DFT results

WC (P-6m2), Ga on W's site by RPBE on r²SCAN geometries (remark: not checked against measurements) => heat of solution of gallium (references: bulk Ga and bulk W) 4.66 eV
amorphous Si₂N₂O with one added Ir atom, charge +3, Fermi level at mid-gap, mean over cells' lowest sites by r²SCAN+rVV10 on r²SCAN geometries (remark: not checked against measurements; a learned potential made the glass; the guest binds to a flaw of the glass in some cells) => solution energy relative to bulk Ir 8.66 eV, solution energy relative to a free iridium atom 1.08 eV
C2 Si1 Ti3 (P6₃/mmc), Osᵢ by RPBE on r²SCAN geometries (remark: not checked against measurements) => solution energy of Os relative to bulk Os 1.07 eV
single Co interstitial in amorphous sp² BN, charge +1, Fermi level at mid-gap, mean over cells' lowest sites by r2SCAN (remark: not checked against measurements; the glass is a bond-switching model; the glass settled further in some cells) => solution energy relative to bulk Co 1.57 eV, solution energy relative to a free cobalt atom -3.05 eV
amorphous Al₂O₃ with one added Ag atom, charge -1, Fermi level at mid-gap, mean over cells' lowest sites by r²SCAN+rVV10 on r²SCAN geometries (remark: not checked against measurements; a learned potential made the glass; the glass settled further in some cells) => solution energy relative to bulk Ag 3.49 eV, solution energy relative to a free silver atom 0.31 eV
Co1 Si2 (Fm-3m), K_Si, rich limits set by the pure elements or spontaneous vacancies, ignoring other compounds by r2SCAN (remark: not checked against measurements) => defect formation energy of dissolved K, Co-rich chemical potentials, bulk K reference 5.63 eV, defect formation energy of dissolved K, Si-rich chemical potentials, bulk K reference 6.24 eV
N1 Ti1 (Fm-3m), Ga_N by r2SCAN (remark: not checked against measurements) => E_sol(Ga) vs. bulk Ga and N₂ 7.65 eV
N1 W1 (Pm-3m), Hfᵢ by r2SCAN (remark: not checked against measurements) => solution energy of Hf relative to bulk Hf -1.27 eV
N1 V2 (P-31m), Ge_V, rich limits set by the pure elements or spontaneous vacancies, ignoring other compounds by PBEsol on r²SCAN geometries (remark: not checked against measurements) => defect formation energy of dissolved Ge, V-rich chemical potentials, bulk Ge reference 3.35 eV, defect formation energy of dissolved Ge, N-rich chemical potentials, bulk Ge reference 1.67 eV
Al1 C1 Ta2 (P6₃/mmc), Clᵢ, most stable site, Cl next to 2 Ta and 3 Al, Cl taken from HCl with release of H2 by PBEsol on rescaled r²SCAN geometries (remark: not checked against measurements) => energy of solution ΔE_sol (ZPE not included) 2.87 eV, solution energy including r2SCAN zero-point energy 2.87 eV
Si1 Ti1 (Pnma), Zn_Ti, rich limits set by the pure elements or spontaneous vacancies, ignoring other compounds by r2SCAN (remark: not checked against measurements) => defect formation energy of dissolved Zn, Ti-rich chemical potentials, bulk Zn reference 3.36 eV, defect formation energy of dissolved Zn, Si-rich chemical potentials, bulk Zn reference 1.75 eV
N3 Nb4 (I4/mmm), Zn_N, the lowest of the inequivalent sites by PBEsol on r²SCAN geometries (remark: not checked against measurements) => E_sol(Zn) vs. bulk Zn and N₂ 6.53 eV